{"compound": "a-In-Ga-O (cation ratio In:Ga = 3:1)", "system": "In atom (bonded to 6 O; 3.66 Å from the defect) at interstitial H (charge -1; as H on metal; nearest metals In at 1.8 Å, In at 2.0 Å, Ga at 2.9 Å, In at 3.1 Å and In at 3.3 Å)", "method": "r²SCAN", "remark": "not checked against measurements; a learned potential made the glass; usually not the lowest form at this charge; without the cell's charged background, about 0.2 eV higher per unit of positive charge; with the core hole its sign may differ", "In 1s BE shift (initial state only) vs. mean In BE of the defect-free film [eV]": -0.38, "initial-state chemical shift of the In 1s XPS binding energy from the same atom's defect-free value [eV]": 0.03}
{"compound": "Si(100)-(2×1), with one H on each dimer atom", "system": "band of the bend of CH bonded to two C and Ru (mixed with the C-C stretch of CH bonded to two C and Ru; the 3rd highest in wavenumber of 5 such; 3 modes per cell) at the reacting site after the step Si-H* + Ru(EtCp)(dmpd) → Si-Ru(EtCp)* + Hdmpd (dmpd = 2,4-dimethylpentadienyl), 1.2 nm² cell", "method": "GGA-PBEsol", "remark": "the product may have lower forms", "mean harmonic wavenumber weighted by IR intensity [cm^-1]": 1009}